First-principles data

According to r²SCAN on HSE06 geometries, the tungsten–hydrogen complex (W_Hf–H_i) in m-HfO2 (charge -1, spin 1, about C1 symmetry, nucleus: Hf with 7 O at 2.03 to 2.27 Å, 3.3 Å from the atom with the most spin) (remark: hardly checked against measurements for such a metal; the isotropic part lacks core polarization) has a ¹⁷⁷Hf isotropic hyperfine parameter a_iso of 11.9 MHz and a ¹⁷⁷Hf anisotropic hyperfine parameter b (A∥ = a + 2b) of 0.33 MHz.